First-principles data

With AM05, we obtain for Cs$_{3}$RbF$_{4}$ (Cmmm) an electron band mass of 0.44 m_0.
With DFT (LDA), we obtain for Y$_{2}$PbSnO$_{6}$ (R$\bar{3}$) an electron band mass of 1.11 m_0.
Calculations on Ba$_{4}$HfZr$_{3}$O$_{12}$ (Im$\bar{3}$m) (under biaxial strain of +2% in the (001) plane) with DFT (PBE) yield an electron band mass of 0.48 m_0.
With GLLB-SC, we obtain for a 2D sheet of PbSnO$_{2}$ (biaxially strained in plane by +0.8%) (remark: doubtful) an electron band mass of 0.60 m_0.
With DFT (PBE), we obtain for BaCaTi2O6 (Amm2) an electron band mass of 0.80 m_0.
Calculations on SnWO$_{5}$ (Pm) (+2.25% biaxial strain parallel to (010), zero out-of-plane strain) with DFT (PBE) yield an electron band mass of 0.40 m_0.
Calculations on Cl2InP2V (Pm) with PBE+D3(BJ) (remark: doubtful: the gap is so narrow that the bands may be inverted) yield an electron band mass of 0.64 m_0.
Calculations on BaPbHf$_{2}$O$_{6}$ (Pmm2) with RPBE yield an electron band mass of 0.92 m_0.
With revPBE, we obtain for Ba$_{2}$Ta$_{2}$O$_{7}$ (Fd$\bar{3}$m) an electron band mass of 0.80 m_0.
With DFT (LDA), we obtain for ScInN$_{2}$ (C2/m) (under biaxial strain of +1% in the (001) plane) an electron band mass of 0.46 m_0.
With mBJ, we obtain for cubic PbHfO3 (Pm-3m) an electron band mass of 0.35 m_0.
Calculations on SiC (P3m1) with RPBE yield an electron band mass of 0.36 m_0. Experimentally, SiC (α, P63mc) has an electron mass of 0.6 m_e (averaged effective mass).